Calculated properties

formula, system, theory, remark, base-10 logarithm of the equilibrium fraction of formula units that are monomeric at 100 °C, base-10 logarithm of the equilibrium fraction of formula units that are monomeric at 200 °C, base-10 logarithm of the equilibrium fraction of formula units that are monomeric at 300 °C, base-10 logarithm of the equilibrium fraction of formula units that are monomeric at 400 °C
gaseous RhCl(CO)2, 10 Pa in 100 Pa of N2, PBE0-D3(BJ), not checked against measurements, -10.0, -6.4, -4.0, -2.3